## CdHgSeTe [Pmm2]
HSEsol results
theoretical Eg (direct): 0.426 eV

## AlB2LuO6 [R-3]
LDA results
theoretical bandgap: 5.6 eV

## Co2Ge [P-62m]
HSE results
remark: doubtful: the cell isn't fully relaxed
theoretical bandgap: 0.0 eV
measured: Co2Ge (hexagonal, P63/mmc): band gap 0 eV (metallic, no gap)

## rhombohedral AgBiSe2 [R-3m]
r²SCAN results
median optical transition energy: 2.620 eV

## HfSnW2O10 [Cm], on the lattice of HfVW2O10
HSE results
theoretical bandgap: 1.6 eV

## CuScSe2 [P3m1]
MGGAC results
hole eff. mass (directional harmonic avg.): 0.477 m_0

## O6PbSc2Zr [R3]
GGA-PBEsol results
hole eff. mass (directional harmonic avg.): 8.385 m_0
median optical transition energy: 6.642 eV

## Ce2O2Cl5 [Cmmm]
r²SCAN results
E_f: -2.3 eV/atom

## Pb2AgCuS2F2 [P-4m2]
r²SCAN results
volume: 18 Å^3/atom

## AlAs6Ga4In [Pmm2]
HSE results
theoretical Eg (direct): 1.344 eV
median optical transition energy: 4.922 eV

## Ag2Cl6NaSc [R3]
MACE-MPA-0 (machine-learned potential) results
E_f: -1.5 eV/atom

## HfNbS2Te2 [P3m1]
r²SCAN+rVV10 results
ρ: 6.609 g/cm3
mean nearest-neighbour distance: 2.621 Å
length of lattice vector a: 3.654 Å
unit-cell edge length c: 12.83 Å
⟨d⟩ from the Nb site to its 6 NNs: 2.665 Å